formula & symmetry & system & method & remark & γ$_{surf}$ [J/m^2] \\
\hline
LaPd$_{2}$Hg$_{3}$(11$\bar{2}$0) surface & P6/mmm & - & r2SCAN & - & 0.60 \\
LiAl2Ti2NbO10 & Amm2 & (011) surface & r2SCAN & may be polar & 1.28 \\
MoZn$_{2}$(11$\bar{2}$1) surface & P6$_{3}$/mmc & - & PBEsol & - & 2.14 \\
Cu$_{5}$HgSn$_{2}$Te$_{4}$Se$_{4}$(101) surface & P$\bar{4}$2m & - & r2SCAN & - & 0.34 \\
In$_{3}$Te$_{2}$S(101) surface & Imm2 & - & r2SCAN & - & 0.16 \\
NaGa3N3H & R3m & (11-20) surface & r2SCAN & - & 1.53 \\
Y$_{3}$GaTe$_{6}$(021) surface & Cmc2$_{1}$ & - & r2SCAN & - & 0.37 \\
CsAu4 & Fmmm & (112) surface & r2SCAN+rVV10 & - & 0.60 \\
Lu$_{5}$Zr$_{3}$Co$_{16}$(01$\bar{1}$1) surface & P3m1 & - & r2SCAN & - & 1.98 \\
NOF3 & R3m & (21-31) surface & r2SCAN+rVV10 & - & 0.06 \\
InGeTaO$_{6}$(210) surface & P4$_{2}$nm & - & r2SCAN & - & 1.38 \\
Na6LiSc14As7S14 & R-3 & (12-35) surface & r2SCAN+rVV10 & may be polar & 0.86 \\
LiNb6Ir & Pm-3 & (211) surface & r2SCAN & - & 2.34 \\
Cr$_{4}$C$_{3}$N(001) surface & Fmm2 & spin polarisation off & r2SCAN & - & 3.29 \\
Nb$_{4}$CAs$_{3}$(20$\bar{2}$3) surface & P6$_{3}$/mmc & - & r2SCAN & - & 2.16 \\
Rh6Sn5Bi & P21/m & (001) surface & r2SCAN & - & 1.13 \\
Zr5Si4 & P41212 & (001) surface & r2SCAN & - & 2.03 \\
BaCuO$_{2}$(O$_{2}$) & P$\bar{1}$ & (001) surface & r2SCAN+U & - & 0.33 \\
Mo2O & I41/amd & (105) surface & r2SCAN & - & 1.99 \\
Te$_{2}$Se$_{4}$(001) surface & P$\bar{1}$ & - & r2SCAN+rVV10 & - & 0.19 \\
KV$_{4}$O$_{10}$F(310) surface & Cmc2$_{1}$ & - & r2SCAN & - & 0.29 \\
Ba$_{13}$La$_{2}$Ti$_{16}$O$_{48}$(11$\bar{2}$0) surface & R3m & - & r2SCAN & - & 1.17 \\
NaTiPdAgBi$_{2}$(100) surface & I2$_{1}$2$_{1}$2$_{1}$ & - & r2SCAN & may be polar & 0.70 \\
Ac$_{2}$O$_{3}$(10$\bar{1}$) surface & C2/m & - & r2SCAN & - & 0.76 \\